Calculated properties

Crystal & Symmetry & System & Functional & Remark & Result \\
\hline
CuAu-ordered GaAlAs2 & P-4m2 & Ti on Ga's site, an ordered alloy & r²SCAN & - & nearest-neighbor Ti-As distance (charge state +1) 2.48 Å; distance of the Ti atom from the lattice site, charge +1 0.03 Å; nearest-neighbor Ti-As distance (charge state 0) 2.51 Å; distance of the Ti atom from the lattice site, charge 0 0.01 Å; nearest-neighbor Ti-As distance (charge state -1) 2.54 Å; distance of the Ti atom from the lattice site, charge -1 0.01 Å \\
rhombohedral germanium monotelluride & - & Te-site H & r2SCAN+rVV10 & - & Bader charge of the H atom in charge state +1 -0.37 e; Bader charge of the H atom in charge state -1 -0.34 e \\
wurtzite zinc(II) oxide & P6$_3$mc & Zn-site Ga, charge +1, no free-carrier scattering, averaged over directions & r2SCAN + T-matrix and Boltzmann transport & this method missed its lab check on dopants that give free carriers; the defect's scattering is probably a little low & defect density required to reduce the lattice thermal conductivity by 10% at 300 K 1.3e+20 cm^-3 \\
N vacancy near the interface of pseudomorphic Al$_{0.25}$Ga$_{0.75}$N on GaN(0001) & - & 4.2 Å into the GaN from interface 1, the Ga face, (0001), of GaN against Al0.25Ga0.75N, at a site bonded to 4 Ga & HSE06 & one site in one model; a metastable level; this method missed its lab check & vertical charge transition level above the GaN VBM (charge +3 → +2) 1.47 eV; structural relaxation energy after vertical charging, q = +3 to q = +2 0.95 eV; vertical charge transition level above the GaN VBM (charge +2 → +3) -0.33 eV; structural relaxation energy after vertical charging, q = +2 to q = +3 0.85 eV; configuration coordinate displacement ΔQ for the +3/+2 transition 4.0 amu^½ Å \\
silicon & Fd$\bar{3}$m & indium on the silicon site at the undissociated screw dislocation, Burgers vector 1/2⟨110⟩, line along ⟨110⟩, core structure: glide set, reconstructed with a double period, one defect per 15.4 Å of line & dielectric-dependent r2SCAN hybrid on r2SCAN geometries & the same calculation in r2SCAN missed its lab check & defect–dislocation interaction energy at defect charge q = -1, with attraction counted as positive 0.53 eV \\
low-density amorphous structure of InGaZnO$_4$ at 5.53 grams per cubic centimetre & - & Ga atom (neighbours O at 1.84, 1.86 and 1.91 Å; nearest metal Zn at 2.70 Å; 1.58 Å from the defect) with the most spin in its sphere at an O vacancy (charge +1; the missing O was bonded to 2 Ga and 3 Zn; nearest metals Ga at 1.6 Å, Zn at 2.3 Å, Zn at 2.4 Å, Ga at 2.4 Å and Zn at 2.4 Å) & HSE06 on r2SCAN geometries & not checked against measurements; a learned potential made the glass; this method's Ga and In couplings were 30 to 70% too small in two measured radicals; the isotropic part lacks core polarization; this form is never the stable one in HSE06 & a$_{iso}$ for ⁶⁹Ga 1698 MHz; gallium-69 principal hyperfine value of least magnitude 1633 MHz; ⁶⁹Ga hyperfine coupling A$_{yy}$ (intermediate-magnitude principal value) 1640 MHz; largest-magnitude principal value of the ⁶⁹Ga hyperfine tensor 1820 MHz \\
Si-doped Pca21 HfO$_2$, 12.5% of cation sites, with (100)-layered dopants occupying adjacent cation planes in sequence & - & stress-free, Hf28Si4O64 cell & HSE06 & - & average low-frequency dielectric constant at constant strain 22.0; long-axis (a) static dielectric constant, strain-clamped 17.9; κ along b (static, fixed strain) 23.0; static relative permittivity ε$_r$ along the polar c-axis at constant strain 25.1 \\
monoclinic hafnia & - & complex formed by a H interstitial and Hf-site Zr, charge +1, atom: Hf with 7 O at 2.07 to 2.18 Å and 1 H at 2.35 Å, 2.4 Å from the defect & PBEsol ΔSCF on r2SCAN geometries & such values missed their lab check, which had only other elements; the frozen core may make Hf's shifts 10 to 20% too large & ΔBE(Hf 4f) vs. defect-free bulk 0.34 eV \\
gas-phase dissociative ionization e⁻ + TiPhCl3 → TiCl3 + Ph⁺ + 2 e⁻ & - & - & ωB97M-V//ωB97X-D3(BJ) & not checked against measurements & thermochemical threshold E$_{th}$(0 K) 10.57 eV \\
formation of Ta(HBr)(NH$_2$)Br* from Ta(NH$_3$)Br$_2$* on the N-terminated (10$\bar{1}$1) facet of ε-phase TaN & - & - & harmonic transition-state theory on r2SCAN+rVV10//rev-vdW-DF2 & the same calculation in rev-vdW-DF2 missed its lab check on barriers; a lower path, on which other bonds change too, may exist; the barrier may be too low, as DFT didn't follow the whole path & log₁₀ of the forward rate constant k$_f$ (s⁻¹) at 200 °C -10.2; log₁₀ of the forward rate constant k$_f$ (s⁻¹) at 300 °C -6.3; log₁₀ of the forward rate constant k$_f$ (s⁻¹) at 400 °C -3.5; log10 k$_r$ (s⁻¹) for the reverse reaction at 300 °C 5.0 \\
adlayer of ZrCp on Si-terminated ZrSi2(021) (axes c < a < b) & - & 1.53 nm² cell & optB88-vdW//rev-vdW-DF2 & not checked against measurements & mean formation energy per adsorbate at 5.2 per nm², against Zr(s), CH$_4$(g) and H$_2$(g) 4.06 eV \\
W & Im-3m & interstitial I, under 1 bar each of HI and H2, if no compound forms & r2SCAN+rVV10 on rescaled r2SCAN geometries & not checked against measurements; the small cell strains the interstitial, raising its energy & log₁₀ solubility of I (I/host atomic ratio) at 100 °C -204.5; log₁₀ solubility of I (I/host atomic ratio) at 400 °C -115.6; log₁₀ solubility of I (I/host atomic ratio) at 800 °C -74.2 \\
tetragonal (P42/nmc) ZrO2 & - & clamped to the polar phase's (011) plane at +1% biaxial strain, in its own lowest orientation & r²SCAN & not checked against measurements & direction-averaged optical permittivity 5.03 \\
bixbyite In2O3 & Ia-3 & Br on O's site, in its lowest form at each charge & r²SCAN & not checked against measurements & algebraically smallest eigenvalue of P$_{ij}$, the elastic dipole tensor, in the +1 charge state with E$_F$ at the valence-band edge (positive if the crystal expands) 12.3 eV; elastic dipole P$_{mid}$ (intermediate eigenvalue, positive for outward expansion of the crystal), charge +1, E$_F$ = VBM 15.3 eV; P$_1$ in the +1 charge state for E$_F$ = E$_v$ (elastic dipole principal values ordered P$_1$ ≥ P$_2$ ≥ P$_3$, positive for dilatation of the crystal) 24.8 eV \\
one Cu atom on free-standing pristine monolayer GaS & - & - & RPBE on r2SCAN+rVV10 geometries & not checked against measurements; may not be converged & energy barrier for passing through the monolayer from the landing site 0.73 eV; barrier to cross the sheet from its most stable binding site 0.82 eV \\
the reaction Ni(Me-amd)2(g) + 3 SiH2Cl2(g) → NiSi(s) + 2 CH3NC(CH3)NCH2(g) + 2 SiHCl3(g) + 3 H2(g) & - & Me-amd: N,N'-dimethylacetamidinate & optB88-vdW//rev-vdW-DF2 & this method missed its lab check, putting depositions too far uphill & ΔE$_{el}$ for the reaction 0.75 eV; Δ$_r$G at 200 °C, p$_i$ = 1 bar for every gas -1.37 eV; Δ$_r$G at 300 °C, p$_i$ = 1 bar for every gas -1.73 eV; Δ$_r$G at 400 °C, p$_i$ = 1 bar for every gas -2.10 eV \\